{"formula": "GaAlBAs3", "sg": "P3m1", "case": "(11-20) surface, 9.6 Å film", "xc": "HSE06@PBE", "computed lowest direct bandgap [eV]": 1.503}
{"formula": "Sn₃GeSi₂N₈", "sg": "Pm", "case": "neutral missing Sn atom (site 2 of 3), 28-atom cell", "xc": "GGA-PBEsol", "mean radial shift ⟨Δr⟩ of the defect's first neighbours (negative if inward) [angstrom]": 0.077, "maximum host-atom displacement [angstrom]": 0.292}
{"formula": "RuCoAl₄", "sg": "R3̄m", "xc": "GGA-PBEsol", "average DOS within approximately ±0.4 eV of the Fermi level [states/eV per atom]": 0.507}
{"formula": "Zr3SSe5", "sg": "Cm", "xc": "PBE+D3(BJ)", "mean separation ⟨d⟩ between zirconium and its 6 closest neighbors [angstrom]": 2.664}
{"formula": "C₂Si", "sg": "P3m1", "case": "(112̄0) surface plane, 4.4 Å film", "xc": "DFT-LDA", "workfunction [eV]": 5.22}
{"formula": "Zn₄SSe₂Te", "sg": "P3m1", "case": "(112̄0) surface plane, 4.1 Å film", "xc": "GGA-PBE", "surface energy σ [J m-2]": 0.17}
{"formula": "Hf₄C₃N", "sg": "Pm3̄m", "case": "neutral missing Hf atom (next to 4 C and 2 N), 32-atom cell", "xc": "r²SCAN", "average DOS within approximately ±0.4 eV of the Fermi level [states/eV per atom]": 0.164}
{"formula": "HfSiTe₄", "sg": "Cmc2₁", "xc": "mBJ", "remark": "doubtful", "average electron effective mass [m₀]": 0.36}
{"formula": "Ti₂Te₂P", "case": "B-for-P substitution in a sheet, 14.3% B", "xc": "GGA-PBEsol", "average DOS within approximately ±0.4 eV of the Fermi level [states/eV per atom]": 0.521}
{"formula": "1T-PtSe2", "sg": "P-3m1", "case": "under +2.4% of biaxial strain in the (0001) plane", "xc": "PBE+D3(BJ)", "average DOS within approximately ±0.4 eV of the Fermi level [states/eV per atom]": 0.271}
{"formula": "sulvanite Cu3NbSe4", "sg": "P-43m", "xc": "r2SCAN+D3(BJ)-ATM", "average electron effective mass [m₀]": 1.05}
{"formula": "LaB6", "sg": "Pm-3m", "xc": "DFT-LDA", "average DOS within approximately ±0.2 eV of the Fermi level [states/eV per atom]": 0.130}
{"formula": "hexagonal tungsten disilicide", "case": "(112̄0) surface plane, 9.9 Å film", "xc": "GGA-PBEsol", "surface energy σ [J m-2]": 2.28}
{"formula": "zinc fluoride (ZnF₂)", "sg": "Fm3̄m", "experiment": "ZnF2 (P42/mnm): band gap = 7.0 eV", "xc": "PBE+D3(BJ)", "computed band gap [eV]": 3.51}
{"formula": "TiNbGa₂", "sg": "Pmmm", "case": "(110) surface plane, 9.1 Å film", "xc": "rev-vdW-DF2", "surface energy σ [J m-2]": 1.73}
{"formula": "LaCu₂Ge₂", "sg": "I4/mmm", "case": "neutral antisite La on the Cu sublattice, 25-atom cell", "xc": "r²SCAN", "average DOS within approximately ±0.4 eV of the Fermi level [states/eV per atom]": 0.276}
{"formula": "hafnium diboride (HfB₂)", "case": "(11-20) film, about 8 Å thick, with Sc for the outermost Hf", "xc": "rev-vdW-DF2", "workfunction [eV]": 3.97}
{"formula": "niobium (Nb)", "case": "(110) film, about 9 Å thick, with Ag for the outermost Nb", "xc": "GGA-PBE", "workfunction [eV]": 4.17}
{"formula": "SnSi₄C₃Ge₂", "sg": "P3m1", "xc": "PW91", "average DOS within approximately ±0.2 eV of the Fermi level [states/eV per atom]": 0.144}
{"formula": "NbWS2Se2", "sg": "P-6m2", "case": "neutral O interstitial, 24-atom cell, from the pure elements", "xc": "PBE+D3(BJ)", "formation energy [eV]": -0.46}
{"formula": "LaNiBN", "sg": "P4/nmm", "case": "(001) surface, 7.5 Å film", "xc": "r²SCAN", "remark": "doubtful: it includes the strain energy of another functional's geometry", "surface energy σ [J m-2]": 0.99}
{"formula": "Ca4P2O", "sg": "I4/mmm", "case": "(100) surface, 11.3 Å film", "xc": "GGA-PBE", "surface energy σ [J m-2]": 0.88}
{"formula": "trigonal Te", "sg": "P3121", "case": "(0001) surface, 6.0 Å film", "experiment": "Te (P3121): electron affinity = 4.6 eV", "xc": "r²SCAN", "electron affinity χ [eV]": 5.54}
{"formula": "aluminum nitride (AlN)", "case": "neutral antisite N on the Al sublattice in a sheet, 32-atom cell", "xc": "HSE03", "remark": "doubtful: differences from other cells or methods may come from unequal k-meshes, smearings or other settings", "electron affinity χ [eV]": 2.62}
{"formula": "ZnCdNi₄O₈", "sg": "F4̄3m", "xc": "DFT-LDA", "net spin moment [μB/atom]": 0.25}
{"formula": "In₄GaAs₅", "sg": "R3m", "xc": "SevenNet-l3i5 (machine-learned potential)", "c44 [GPa]": 20.17}
{"formula": "rhombohedral Sb2Te3", "sg": "R-3m", "case": "sheet, 2 layers", "xc": "DFT-LDA", "remark": "doubtful: the k-points may have missed a band edge, or a crossing of bands", "VBM depth below vacuum [eV]": 4.95}
{"formula": "Ta₄CP₃", "sg": "Pm3̄m", "xc": "PBE+rVV10L", "remark": "doubtful: it includes the strain energy of another functional's geometry", "ΔHf [eV per atom]": -0.24}
{"formula": "BiSb5Te9", "sg": "Cm", "case": "sheet, 1 layer", "xc": "r2SCAN+D3(BJ)", "average electron effective mass [m₀]": 0.11}
{"formula": "NaGaSe₂", "sg": "I4/mcm", "case": "neutral antisite Na on the Ga sublattice, 32-atom cell", "xc": "GGA-PBEsol", "remark": "doubtful", "cell spin magnetic moment [μ_B]": 0.354, "maximum local spin moment [μ_B]": 0.025}
{"formula": "Bi2O2S", "sg": "I4/mmm", "xc": "PET-OMat-S (machine-learned potential)", "mean atomic volume [Å³/atom]": 18.1}
{"formula": "monoclinic NaOH", "sg": "P21/m", "case": "(010) surface, 11.8 Å film", "xc": "GGA-PBEsol", "electron affinity χ [eV]": 1.41}